DFT results

| crystal | space group | case | functional | remark | result |
|---|---|---|---|---|---|
| monoclinic hafnium dioxide | P2_1/c | defect pair of a La atom occupying a Hf lattice site and a Si atom occupying a Hf lattice site, charge -1, atom: O with 3 Hf at 2.02 to 2.14 Å, 3.2 Å from the defect | HSE06 ΔSCF on r²SCAN geometries | such values missed their lab check | O 1s binding energy shift with respect to the corresponding site in the pristine bulk -1.23 eV; O 1s binding energy minus its site-averaged value in the defect-free lattice -0.97 eV |
| bare h-La2O3(0001) | - | surface O atom (bonded to 4 La; 0.7 Å below the adsorbate-free surface's top heavy atom) beside reacted SiHMe3 (split into C3H9Si (on O) and H (on La)), surface concentration Γ = 0.83 nm⁻² | HSE06 ΔSCF on r²SCAN+rVV10 geometries | its lab check passed, but had no case like this; the substrate's O line converged slowly; other products may be lower; a little less sure, as it converged slowly | O 1s chemical shift referenced to the substrate's own O 1s line -0.01 eV |
| a-Ga-Zn-O (cation ratio Ga:Zn = 2:1) | - | O atom (of a hydroxyl; neighbours Ga at 1.88 Å (which has 4 O), Ga at 1.93 Å (5 O); H at 0.973 Å; 0.97 Å from the defect) at interstitial H (charge +1; as a hydroxyl; nearest metals Ga at 2.5 Å, Ga at 2.6 Å, Ga at 2.7 Å, Zn at 2.9 Å and Ga at 2.9 Å) | LAK ΔSCF on r²SCAN geometries | a learned potential made the glass; includes a lasting rearrangement of the glass; without the cell's charged background, about 0.2 eV higher per unit of positive charge | core-electron binding energy shift ΔCEBE of O 1s from the O mean in the defect-free film 1.76 eV |
| hydroxylated β-Ga2O3(010) surface with 5.8 terminal and 5.8 bridging OH groups per nm² | - | O atom (in C2H6GaO3; bonded to 2 O; accepting an H bond from O) of the adsorbed product of the step O-GaMe2* + O3 → O-GaMe(OOOMe)* (earlier: GaMe3 binds at O-H and loses Me as CH4), surface concentration Γ = 0.73 nm⁻² | r²SCAN ΔSCF on r²SCAN+rVV10 geometries | not checked against measurements; the product may have lower forms; less sure, as electrons probably drifted into a level that the hole pulls down | O 1s binding energy shift referenced to O bonded to 2 O in the free O3 molecule -7.53 eV; O 1s CLS, final-state (screening) term, relative to O bonded to 2 O in gaseous O3 -2.79 eV |